| compound | symmetry | case | functional | result |
|---|---|---|---|---|
| Cu3AsS4 | I-42m | +2% uniaxial strain along [100] | HSE03 | strain-induced change in total energy 1.326 meV/atom; uniaxial stress (+ tensile, − compressive) 1.177 GPa |
| AgAuCl4 | C2/c | +2% biaxial strain in the (001) plane, other dimensions held | r2SCAN+D3(BJ)-ATM+SOC | strain-induced change in total energy 1.864 meV/atom; direction-averaged in-plane stress σip (positive for tension) 0.561 GPa |